DFT results

[r2SCAN] PaSi [Cmcm, No. 63]: energy above competing phases = 42 meV/atom, states at Fermi level = 1.56 per eV per atom
[r2SCAN] La2TaON3 [I4mm, No. 107]: energy above competing phases = -24 meV/atom
[r2SCAN] Pd2AgH2 [P-3m1]: energy above competing phases = 27 meV/atom
[r²SCAN+rVV10] HgReO4 [P-1]: energy above competing phases = -26 meV/atom
[r²SCAN+rVV10] IrSbSe [Pmn2_1, No. 31]: energy above competing phases = 27 meV/atom
[r2SCAN] Mg2Pd5HgPb2 [R3m]: energy above competing phases = 56 meV/atom, states at Fermi level = 0.40 per eV per atom
[r²SCAN+rVV10] PrO(NO3) [Pcca, No. 54]: energy above competing phases = -58 meV/atom
[r²SCAN+rVV10] NaLi3Zn2Cl8 [P1, No. 1]: energy above competing phases = 37 meV/atom
[r2SCAN] K4LiNb3O10 [Cm, No. 8]: energy above competing phases = 99 meV/atom
[r²SCAN+D4] Ga4GeSiS4 [R3m, No. 160]: energy above competing phases = 30 meV/atom
[r2SCAN] B8 barium oxide: energy above competing phases = 15 meV/atom
[r²SCAN+rVV10] Li2PtH4 [I4/mmm]: energy above competing phases = -4 meV/atom
[r²SCAN+rVV10] HgCdSiTe4 [I-4, No. 82]: energy above competing phases = 17 meV/atom
[r2SCAN] LiPdGa [Pnma, No. 62]: energy above competing phases = 12 meV/atom, states at Fermi level = 0.22 per eV per atom
[r²SCAN+rVV10] lithium gallium hydride [I-4, No. 82]: energy above competing phases = 34 meV/atom
[r2SCAN] ordered Hf0.5Zr0.5Tc2 [F-43m, No. 216]: energy above competing phases = 29 meV/atom, states at Fermi level = 1.10 per eV per atom
[HSE06] CaB3C4N [Pmm2]: energy above competing phases = 14 meV/atom
[r²SCAN+rVV10] NaAsTe2 [R-3m, No. 166]: energy above competing phases = 43 meV/atom
[rev-vdW-DF2] Cs2CuInCl6 [R3m, No. 160]: energy above competing phases = 17 meV/atom
[r2SCAN] Cs3InF6 [Fm-3m, No. 225]: energy above competing phases = 19 meV/atom
[r2SCAN] bismuth scandate [R3c, No. 161]: energy above competing phases = 27 meV/atom
[r²SCAN+rVV10] PdGeSe [P213]: energy above competing phases = 28 meV/atom
[r2SCAN] MgB [P6_3/mmc, No. 194]: energy above competing phases = 11 meV/atom, states at Fermi level = 0.23 per eV per atom
[r2SCAN] YCuO3 [P6_3/mmc, No. 194]: energy above competing phases = 77 meV/atom, states at Fermi level = 0.15 per eV per atom
[r2SCAN] Na2ZnGaH2 [R3m, No. 160]: energy above competing phases = 77 meV/atom
[r²SCAN+rVV10] LaBi2O4I [P4/mmm, No. 123]: energy above competing phases = -74 meV/atom
[vdW-DF-cx] Ca5Ge5H2Br14 [P3m1, No. 156]: energy above competing phases = 44 meV/atom
[r2SCAN] SrMg5Sn3 [P4/mmm]: energy above competing phases = 76 meV/atom, states at Fermi level = 0.26 per eV per atom
[r2SCAN] LiYPd2As2 [P6_3/mmc, No. 194]: energy above competing phases = 12 meV/atom, states at Fermi level = 0.37 per eV per atom
[r2SCAN] Ga6S7 [P3m1, No. 156]: energy above competing phases = 29 meV/atom
[r²SCAN+rVV10] Ge2TeI2 [R-3m, No. 166]: energy above competing phases = 34 meV/atom
[optB86b-vdW] ordered Sn0.5Ge0.5F2 [P2_1, No. 4]: energy above competing phases = 9 meV/atom